{"compound": "C10H8Br2CuN2", "space_group": "C2/c", "method": "r2SCAN+rVV10", "N 2p orbital occupancy per atom": 3.4, "occupied N 2p band centre relative to the VBM [eV]": -5.13, "H 1s orbital occupancy per atom": 0.7, "occupied H 1s band centre relative to the VBM [eV]": -6.29, "Cu 3d orbital occupancy per atom": 9.4, "occupied Cu 3d band centre relative to the VBM [eV]": -2.23}
{"compound": "NaLuBeSe3", "space_group": "Cmcm", "method": "r2SCAN shifted to the HSE06 gap", "refractive index along the a axis at 589 nm": 2.52, "refractive index at 589 nm for light polarized along b": 2.36, "refractive index along the c axis at 589 nm": 2.49}